Calculated properties

Formula & Case & Theory & Remark & ¹¹⁵In NMR quadrupolar coupling parameter C_Q [MHz] \\
\hline
amorphous InGaZnO4 cooled from the melt at 270 K/ps & In atom (bonded to 6 O; 3.59 Å from the defect) at an O vacancy (charge +2; the missing O was bonded to 1 In, 1 Ga and 2 Zn; nearest metals Zn at 1.6 Å, In at 2.3 Å, Zn at 2.3 Å, Ga at 2.7 Å and In at 3.4 Å) & LAK on r2SCAN geometries & such values missed their lab check, which had only other elements; a learned potential made the glass & 164 \\